DFT results

With r2SCAN ΔSCF on r2SCAN+rVV10 geometries, we obtain for a surface Ir atom (bonded to 9 Ir, and to Br of the adsorbate; 1.2 Å below the adsorbate-free surface's top heavy atom) beside intact adsorbed HBr on p(2×2)-O/Ir(111) (0.25 ML, fcc hollow) (coverage 0.98 per nm²) (remark: at best metastable, as a reacted form is lower) an Ir 4f7/2 core-level binding energy relative to E_F (calibrated against one experimental peak) of 60.35 eV, an Ir 4f7/2 CLS relative to the substrate component of -0.46 eV, an initial-state Ir 4f7/2 chemical shift referenced to the substrate signal of -0.50 eV and a final-state component of the Ir 4f7/2 CLS (referenced to the substrate line) of 0.04 eV.